DFT results

According to r2SCAN meta-GGA, LuLa3O (Pm-3m) has a calculated band gap E_g of 0.00 eV. According to r2SCAN meta-GGA, MgCdSe2 (Amm2) (-0.5% biaxial strain in the (100) plane) has a calculated band gap E_g of 1.92 eV. At the TPSS level, VNb7 (P4/mmm) shows a calculated band gap E_g of 0.00 eV. At the PBEsol+SOC level, L12-ordered Pt₃Co ((110) biaxial strain, ε = -1%) shows a calculated band gap E_g of 0.00 eV. According to HSE06 hybrid DFT, Ga₂Co₂Sc (I4/mmm, no. 139) (at the lattice parameters of YCo₂Ga₂) has a calculated band gap E_g of 0.00 eV. At the sX-LDA level, Cs₂SiF₆ (Fm3̄m, no. 225) shows a calculated band gap E_g of 9.30 eV. At the TASK level, SbNSe (P2₁/c, no. 14) shows a calculated band gap E_g of 1.55 eV. According to r2SCAN meta-GGA, NiCoFeMn (R3m, no. 160) (biaxially strained by +4.5% in the (0001) plane, cell otherwise fixed) has a calculated band gap E_g of 0.00 eV. According to r2SCAN meta-GGA, Al₄GaN₂P₃ (I4̄m2, no. 119) has a calculated band gap E_g of 0.23 eV. At the HSE06 hybrid DFT level, SnCs₂Cl₂At₂ (I4/mmm, no. 139) (at 2 GPa) shows a calculated band gap E_g of 1.80 eV. According to HSE06 hybrid DFT, BaAl2SnO6 (P4/mmm) (at 12 GPa) has a calculated band gap E_g of 0.84 eV. According to AM05, Mg₁₄Si₅O₂₄ (Pbam, no. 55) has a calculated band gap E_g of 4.72 eV.